## C2CuN2Se2 [#12]
r2SCAN+D3(BJ) results
formation energy: 0.44 eV per atom

## tungsten disilicide [#62]
r²SCAN results
formation energy: -0.31 eV per atom
lab value: WSi2 (I4/mmm): formation enthalpy = -22.2 kcal/mol (298 K, listed as formation energy)

## LaIBr [#11]
TM results
remark: doubtful: it includes the strain energy of another functional's geometry
formation energy: -1.81 eV per atom

## Ba5Sn [#123]
PET-OMat-S (machine-learned potential) results
formation energy: -0.21 eV per atom

## CSi5 [#21]
r²SCAN results
formation energy: 0.18 eV per atom

## Li2BaSiSe4 [#121]
PBEsol+D3 results
formation energy: -1.32 eV per atom

## NiNb2S4Se2 [#12]
rVV10 results
formation energy: -0.85 eV per atom

## Hf4CoSe8 [#12]
PET-OMat-S (machine-learned potential) results
formation energy: -1.16 eV per atom

## Cd2Hg3Se5 [#119]
r²SCAN results
formation energy: -0.46 eV per atom

## Ta4Nb3 [#139]
r²SCAN results
formation energy: 0.00 eV per atom

## SnSc4Te7 [#164]
vdW-DF2 results
formation energy: -1.03 eV per atom

## YMg2La [Fm-3m]
r²SCAN results
formation energy: -0.13 eV per atom